First-principles data

Q: What does r2SCAN+SOC give for the (001) surface of Nb3WMo8 (Immm) (14.2 Å film) (remark: doubtful: it includes the strain energy of another functional's geometry)?
A: The surface energy γ is 3.61 J/m².

Task: estimate the BEEF-vdW result for the (100) surface of Sc2ZrIn (I4/mmm) (8.8 Å film).
Answer: surface energy γ 1.40 J/m²

Q: What does r²SCAN give for the (10-11) surface of FePt4 (R-3m) (9.4 Å film)?
A: The surface energy γ is 2.03 J/m².

Task: estimate the HSE06 result for the (100) surface of Mn2FeNi (I-4m2) (7.0 Å film) (remark: doubtful: it includes the strain energy of another functional's geometry).
Answer: surface energy γ -0.04 J/m²

Task: estimate the PET-MAD-S 1.6 (machine-learned potential) result for the (110) surface of LiMgPdSn (F-43m) (4.5 Å film).
Answer: surface energy γ 0.89 J/m²

Q: What does TM give for the (11-20) surface of Ga2BP3 (P3m1) (5.4 Å film) (remark: doubtful: it includes the strain energy of another functional's geometry)?
A: The surface energy γ is 0.82 J/m².

Task: estimate the r²SCAN result for the (110) surface of Ag3Cu7 (P4mm) (5.8 Å film).
Answer: surface energy γ 1.36 J/m²

Q: What does PBEsol+SOC give for the (0001) surface of rhombohedral europium oxyfluoride (6.4 Å film)?
A: The surface energy γ is 0.99 J/m².

Q: What does PET-OMat-S (machine-learned potential) give for the (101) surface of MnCo5 (P4/mmm) (9.5 Å film)?
A: The surface energy γ is 2.54 J/m².

Task: estimate the PET-MAD-S 1.6 (machine-learned potential) result for the (110) surface of TaAu4 (I4/mmm) (8.2 Å film).
Answer: surface energy γ 1.46 J/m²

Q: What does HSE06 give for the (100) surface of NbWMo2 (Immm) (7.9 Å film) (remark: doubtful: it includes the strain energy of another functional's geometry)?
A: The surface energy γ is 3.78 J/m².

Task: estimate the WC result for the (10-11) surface of Mg8LaSb6 (R-3) (13.3 Å film) (remark: doubtful: it includes the strain energy of another functional's geometry).
Answer: surface energy γ 0.69 J/m²

Q: What does HSE06 give for the (110) surface of TaCu2Zn3 (P4/mmm) (4.0 Å film) (remark: doubtful: it includes the strain energy of another functional's geometry)?
A: The surface energy γ is 1.50 J/m².

Task: estimate the vdW-DF2 result for the (100) surface of CuAsSe (Pnma) (17.4 Å film) (remark: doubtful: it includes the strain energy of another functional's geometry).
Answer: surface energy γ 0.34 J/m²

Q: What does r2SCAN+SOC give for the (001) surface of MgRh4Se8 (F-43m) (5.2 Å film) (remark: doubtful: it includes the strain energy of another functional's geometry)?
A: The surface energy γ is 0.46 J/m².

Task: estimate the LDA result for the (101) surface of CaTaGe (P4/nmm) (14.3 Å film) (remark: doubtful: it includes the strain energy of another functional's geometry).
Answer: surface energy γ 1.83 J/m²